DFT results

Task: estimate the PBEsol result for the (001) surface plane of rock-salt SrO (space group Fm-3m, #225) (15.4 Å thick layer).
Answer: ionization potential 3.64 eV

Q: What does PBEsol give for the (110) surface plane of TiNbRuAl2 (space group I4mm, #107) (8.7 Å thick layer)?
A: The density of states within about 0.2 eV of the Fermi level is 0.690 states/eV per atom.

Task: estimate the PBEsol result for a Sr atom occupying an Y lattice site (site 3 of 3) in Y3Sc2InN6 (space group P3m1, #156) (1-in-9 replacement).
Answer: calculated widest gap near the Fermi level 0.562 eV and calculated gap between filled and empty levels 0.000 eV

Task: estimate the PBE+D3(BJ) result for H16AsP3F4 (space group Cm, #8).
Answer: density 0.769 g/cm³, mean distance to the nearest neighbour 1.290 Å, lattice constant a 21.50 Å, lattice constant b 5.832 Å, lattice constant c 10.13 Å and β of the conventional cell 117.9 °

Task: estimate the MACE-MPA-0 (machine-learned potential) result for CdGeN2 (space group P3m1).
Answer: bulk modulus 118 GPa

Task: estimate the rVV10 result for a sheet of WSeTe (space group P63mc) (3 layers) (remark: doubtful).
Answer: electron affinity 3.43 eV

Task: estimate the optB88-vdW result for the (001) surface of TiNbN2 (space group I41/amd) (10.7 Å film) (remark: doubtful: it includes the strain energy of another functional's geometry).
Answer: surface energy 1.56 J/m²

Task: estimate the PBE+D3(BJ) result for a neutral O monovacancy (site 5 of 8) in Zn2InAl3O8 (space group P1, #1) (28-atom cell, chemical potentials of the pure elements) (remark: doubtful: it includes the strain energy of another functional's geometry).
Answer: formation energy 4.25 eV